Calculated properties

compound	space group	functional	remark	result
beta-PbTeO3	-	r2SCAN	-	Pugh's ratio B/G 1.71; v_l 2.94 km/s; shear wave velocity 1.69 km/s; Debye-averaged speed of sound 1.87 km/s; Debye temperature 216 K; minimum lattice thermal conductivity 0.53 W/(m K)
L10 CoPt	P4/mmm	r2SCAN	-	average Bader volume of Co 10.0 Å^3; average Bader volume of Pt 16.7 Å^3
CsCuFe2Br8	C2/m, #12	r2SCAN+U+rVV10	-	effective mass of electrons along the crystallographic b axis 1.3 mₑ
Zr2CP	R-3m, #166	r2SCAN	-	imaginary part of the interband dielectric function at 3 eV 14; imaginary part of the interband dielectric function at 5 eV 9.5
piemontite (Ca2MnAl2Si3O12(OH))	-	r2SCAN+U shifted to the HSE06 gap	-	threshold energy for direct absorption of 1 per micrometer 3.49 eV; calculated absorption onset relative to the band gap 0.03 eV; threshold energy for direct absorption of 10 per micrometer 4.74 eV; direct absorption coefficient at 589 nm 0.00 per μm; theoretical maximum power conversion efficiency of a 0.5 μm thick solar cell from direct absorption 0.7 %
ZnV2O2F8	P-1, #2	r2SCAN+rVV10	-	m_h* along [1−10] 2.5 mₑ; hole effective mass at 23° from the c* axis 11 mₑ; hole mass along an axis tilted 10° from [111] 44 mₑ
SrAuO2	C2/m, #12	r2SCAN	-	splitting of the top two valence bands 0.42 eV
LaTaB4	P6/mmm	r2SCAN	-	imaginary part of the interband dielectric function at 3 eV 15; imaginary part of the interband dielectric function at 5 eV 11
BaMn(SO4)2	P321, #150	r2SCAN+U	-	net spin moment 0.42 μB/atom
Ag5HgCl12	P-1	r2SCAN+rVV10	-	Ag 4d orbital occupancy per atom 9.5; normalized first moment of the occupied Ag 4d projected density of states about the VBM -3.28 eV; Hg 5d orbital occupancy per atom 10; normalized first moment of the occupied Hg 5d projected density of states about the VBM -5.68 eV; Cl 3p orbital occupancy per atom 5.4; normalized first moment of the occupied Cl 3p projected density of states about the VBM -2.46 eV
Pt9SnSb2	P2/m	r2SCAN	-	mean Bader effective charge Q_B of Pt -0.36 e; mean Bader effective charge Q_B of Sn 1.27 e; mean Bader effective charge Q_B of Sb 1.00 e
EuMn2As2	P-3m1, #164	r2SCAN	-	net magnetization 0.73 T; DOS spin polarization at E_F 80 %
HgAuBr4	C2/c, #15	r2SCAN+rVV10	-	ΔE_hull 42 meV atom⁻¹; E_coh 2.05 eV per atom; ρ 6.67 g/cm^3; formation enthalpy with spin-orbit coupling -0.295 eV per atom
ScPd4Sb	C2/m, #12	r2SCAN	-	mean imaginary dielectric constant ε₂ due to interband transitions at wavelengths of 800 to 2500 nm 24
Pt7SnP2	I4/mmm, #139	r2SCAN	-	density of states at the Fermi level 0.22 per eV per atom
KAg(NO3)2	P21/c	r2SCAN	-	Pugh's ratio B/G 2.48; v_l 3.52 km/s; shear wave velocity 1.80 km/s; Debye-averaged speed of sound 2.02 km/s; Debye temperature 251 K; minimum lattice thermal conductivity 0.69 W/(m K)
TaNb2W5	I4/mmm, #139	r2SCAN	-	L* value 78; a* coordinate in CIELAB color space 3; CIELAB b* (+ yellow, − blue) 1; chroma (C*_ab) 3
BaGa2Al2	P4/nmm	r2SCAN	metallic, and in good metals electrons carry most of the heat	Pugh's ratio B/G 1.46; v_l 4.68 km/s; shear wave velocity 2.80 km/s; Debye-averaged speed of sound 3.10 km/s; Debye temperature 326 K; minimum lattice thermal conductivity 0.71 W/(m K)
Ni2Pd3Pt3	Pmmm, #47	r2SCAN	-	average volume per atom 14.2 Å³ per atom
Fe4Co2GeSi	P-4m2	r2SCAN	-	mean imaginary dielectric constant ε₂ due to interband transitions at wavelengths of 800 to 2500 nm 10
Ti2VW	F-43m	r2SCAN	-	L* value 77; a* coordinate in CIELAB color space 1; CIELAB b* (+ yellow, − blue) 2; chroma (C*_ab) 2
LiCrSnCl6	P-31c, #163	r2SCAN+U	-	average Bader volume of Li 3.6 Å^3; average Bader volume of Cr 9.2 Å^3; average Bader volume of Sn 22.4 Å^3; average Bader volume of Cl 29.4 Å^3
Ca2GaSbSe5	Cmc21, #36	r2SCAN+rVV10	-	enthalpy of formation -1.27 eV per atom
Ce2Fe12Co5	R-3m	r2SCAN	-	Ce magnetic moment -1.06 μ_B